Calculated properties

formula  space group  system  functional  remark  result
amorphous Si$_3$N$_4$ with surface densities of 4.3 NH$_2$ and 4.3 NH per nm²  -  butyltrihydroxysilane adsorbed, 1.16 nm² slab cell, gas phase at 10 Pa  transition-state theory on HSE06-D3(BJ)//r2SCAN+rVV10  not checked against measurements; one patch of a glass that a learned potential made; the slab has a lower form  lg θ$_{eq}$ for molecular adsorption at 250 °C, with no reactions considered -2.0
a-In-Ga-Zn-O (In:Ga:Zn = 2:3:1) containing an O_i defect  -  at a site where it rests at charge 0 as a peroxide ion, with O bonded to Ga at 1.94 Å, In at 2.25 Å, Ga at 2.29 Å, and O bonded to In at 2.21 Å, In at 2.35 Å  DD-PBE0  a learned potential made the glass; not checked against measurements, and a related check on crystals missed; a single hole may be bound too weakly; one site in one model; a lower form of another sort isn't counted  effective two-electron correlation energy (U_eff) -1.15 eV
non-crystalline SiOₓ of composition x = 1.5 (Si$_{44}$O$_{66}$ cell)  -  reaction Si-Si + NH3 → Si-NH2 + H-Si of one molecule with one Si-Si bond, at one 2.36 Å bond picked for a low product, with the attacked Si bonded to 2 O and 2 Si, and the leaving Si to 2 O and 2 Si at angles of 97°, 115° and 117° to the bond  r2SCAN+rVV10  this method missed its lab check on reaction energies; the glass is a bond-switching model  net reaction energy E$_{rxn}$ (reference: molecule in vacuum and empty glass matrix, negative values favorable) -1.65 eV
bare TiN(100) slab  -  reaction BuCCH → C6H9* + H* (by C-H scission, with the H going to the surface's N; BuCCH = 1-hexyne), 1.16 nm² slab cell, gas phase at 10 Pa  transition-state theory on optB88-vdW//r2SCAN+rVV10  r2SCAN+rVV10 missed its lab check on sticking probabilities; with estimated vibrations  log10 of the forward rate constant from the adsorbed state (s⁻¹) at 250 °C 3.4
reaction of HBr with GaCl$_2$(H$_2$O)–PH$_2$ (model compound for GaP) that cleaves the Ga–P linkage in aqueous solution  -  explicit solvation by 3 extra waters, 1 molar etchant in preassociated form, bond from metal to entering group formed first  ωB97M-V/C-PCM//B3LYP-D4  this method missed its lab check; the metal has fewer neighbors than in many solids, so may react far more easily than its film; the metal may hold too few waters; ωB97M-V's barriers on metals are below measured ones  Gibbs free energy of activation ΔG‡ at 25 °C for the greatest climb from the reactants or any previously reached minimum 38.9 kJ mol⁻¹; log10(k$_{Eyring}$/s⁻¹) per bond at 25 °C with 1 mol/L pre-associated etchant 6.0
SiF$_3$(OCH$_2$CF$_3$) → SiF$_2$(OCH$_2$CF$_3$) + F (gas phase)  -  -  B2GP-PLYP-D3(BJ)//ωB97X-D3(BJ)  not checked against measurements  ΔE$_{diss}$(0 K) 6.94 eV
1L-InSe on polar 1L α-In$_2$Se$_3$  -  1×1 on 1×1 supercell, polar layer strained to match, on reversing its polarization from pointing away from InSe to pointing toward it  rev-vdW-DF2 with spin-orbit coupling  not checked against measurements  change in the site-averaged electrostatic potential difference (InSe minus polar layer) 1.022 V
zinc-blende SiGe  F-43m  Hg on Si's site, an ordered alloy, in its lowest form at each charge  HSE06 hybrid DFT  not checked against measurements  isotropic elastic dipole in charge state -2 with the Fermi level at the VBM (positive for lattice expansion) 6.2 eV